DFT results

Within MACE-MPA-0 (machine-learned potential), In4AlGaP4Sb2 (P1) is found to have a lowest optical-branch frequency at the BZ center (negative for an imaginary mode) of 46.17 cm⁻¹.
tetragonal ZnBaSrN₂ (I4mm) was studied in PBEsol, where its lowest optical-branch frequency at the BZ center (negative for an imaginary mode) equals 86.26 cm⁻¹.
NaCdCl3 (Pm-3m) was studied in LDA, where its lowest optical-branch frequency at the BZ center (negative for an imaginary mode) equals -95.62 cm⁻¹.
orthorhombic AgYSrS₂Se (Cmcm) was studied in r2SCAN, where its lowest optical-branch frequency at the BZ center (negative for an imaginary mode) equals 34.25 cm⁻¹.
Within HSE06, rhombohedral ordered Mg₀.₈Zn₀.₂Te (R3m) is found to have a lowest optical-branch frequency at the BZ center (negative for an imaginary mode) of 26.02 cm⁻¹.
Within r2SCAN, rhombohedral CdBaSe₂O₆ (R3̄) is found to have a lowest optical-branch frequency at the BZ center (negative for an imaginary mode) of 67.56 cm⁻¹.
trigonal ordered Cd₀.₁₂₅Zn₀.₈₇₅S₀.₈₇₅Se₀.₁₂₅ (P3m1) was studied in r2SCAN, where its lowest optical-branch frequency at the BZ center (negative for an imaginary mode) equals 27.01 cm⁻¹, its average lattice thermal conductivity at 300 K equals 8.460 W/m·K, its κ_L (⊥ c, 300 K) equals 9.779 W/m·K and its direction-averaged lattice contribution to the thermal conductivity at 300 K with every element isotopically pure equals 8.841 W/m·K.
Within HSE06, monoclinic CsI₂ (C2/m) is found to have a lowest optical-branch frequency at the BZ center (negative for an imaginary mode) of 11.51 cm⁻¹.
Na4Au2PSb (Amm2) was studied in r2SCAN, where its lowest optical-branch frequency at the BZ center (negative for an imaginary mode) equals 43.43 cm⁻¹.
Na2BiOF5 (I4mm) was studied in r2SCAN, where its lowest optical-branch frequency at the BZ center (negative for an imaginary mode) equals -102.3 cm⁻¹, its direction-averaged optical dielectric constant equals 2.151 and its polarization-averaged long-wavelength refractive index equals 1.467.
orthorhombic Mo₃Ta₂Nb (Amm2) was studied in PBEsol, where its lowest optical-branch frequency at the BZ center (negative for an imaginary mode) equals 120.4 cm⁻¹, its EPC constant λ equals 0.315 and its conduction-electron mean free path at 300 K equals 12.87 nm.
Within PET-OMat-S+D3(BJ) (machine-learned potential), orthorhombic ordered Cs₀.₅Rb₀.₅Te (Pmc2₁) ((001) biaxial strain, ε = +1%) is found to have a lowest optical-branch frequency at the BZ center (negative for an imaginary mode) of 25.39 cm⁻¹.